Formula  Symmetry  Theory  Mean distance from Zn to its 4 nearest neighbours [Å]
MgCdZnO3  Cm  r2SCAN meta-GGA  2.001